Simulation summary

rhombohedral Na4Tl3CoO8 (R-3m, No. 166) by DFT-r2SCAN -> energy spacing of the two uppermost valence bands 0.00 eV
monoclinic LiScP2O7 (P21, No. 4) by DFT-r2SCAN -> second-order elastic constant C44 55.6 GPa, second-order elastic constant C55 36.8 GPa, second-order elastic constant C66 62.6 GPa, second-order elastic constant C15 -26.7 GPa, second-order elastic constant C25 -25.0 GPa, second-order elastic constant C35 -22.9 GPa
rhombohedral Ag6NpCl12 (R-3, No. 148) by r2SCAN+U -> normalized first moment of the occupied Cl 3p projected density of states about EF -2.90 eV
Ba3NpN4 (Pmn21) by r2SCAN shifted to the HSE06 gap -> refractive index n along [100] at λ = 589 nm 2.91, refractive index at 589 nm for light polarized along b 2.78, refractive index nc at 589 nm 2.82